First-principles data

scheelite-type barium tungstate (I41/a) by r²SCANh -> calculated smallest direct gap 6.136 eV
SrRhNiBiSb (P4/nmm), +4.5% shear deformation between [100] and [001] by PBEsol -> density of states within about 0.2 eV of the Fermi level 0.681 states/eV per atom, shear stress 1.365 GPa
WNiRu (Cmmm) by PBEsol -> formation energy 0.06 eV per atom
Mn2FeCoNi2 (P3m1) by LDA+SOC -> density of states within about 0.2 eV of the Fermi level 1.556 states/eV per atom, largest spin moment on one atom 3.063 μB, largest orbital moment on one atom, in size 0.100 μB
SrAu5Zn (I-4m2), at 5 GPa by r2SCAN -> lattice constant a 7.083 Å, lattice constant c 5.263 Å, density 14.31 g/cm³, mean distance to the nearest neighbour 2.775 Å, shortest distance from Sr to its first shell of neighbours 3.043 Å, longest distance from Sr to its first shell of neighbours 3.285 Å
ZrCo6Ge4Si2 (P-6m2), +3% biaxial strain parallel to (0001) by r2SCAN -> volume 13.1 Å³ per atom
CrFe3Te4 (P-43m) by MGGAC -> magnetic moment 1.25 μB per atom
Ag2Zn2AlGaSe6 (P1) by PBEsol -> volume 23.6 Å³ per atom
TiPt2Al5 (P2/m) by PBEsol -> bulk modulus 146 GPa
Fe3Pt2 (P-3m1) by EAM (force field) -> shear modulus (Hill average) 44.67 GPa, Young's modulus (Hill average) 125.1 GPa, elastic constant C11 291.0 GPa, elastic constant C12 186.6 GPa, elastic constant C13 155.4 GPa, elastic constant C33 306.6 GPa
BaCrF6 (Fm-3m), ↑↑↓ by HSE06 (remark: doubtful: the run may have ended in a false, metastable or unconverged electronic or spin state) -> density of states within about 0.4 eV of the Fermi level 0.349 states/eV per atom, spin polarisation near the Fermi level 33.21 %, largest spin moment on one atom 1.708 μB
LuCr2AlO6 (R3), keeping the ScCr2AlO6 lattice by WC -> largest spin moment on one atom 2.700 μB